First-principles data

| Compound | Symmetry | Method | Isotropic aggregate V_P [km s⁻¹] | Shear sound speed (polycrystalline) [km s⁻¹] | Debye characteristic temperature from elastic data [K] |
|---|---|---|---|---|---|
| TiTaNb2 | F-43m | PET-OMat-S (machine-learned potential) | 4.242 | 1.394 | 180.3 |
| TaNbGe2Si2 | C2/m | PBEsol | 6.425 | 3.996 | 529.7 |
| Ca2AgAu5Ga4 | Immm | PBEsol | 3.640 | 1.782 | 223.2 |
| MgRuRhSi | F-43m | SevenNet-0 (machine-learned potential) | 6.038 | 2.689 | 379.4 |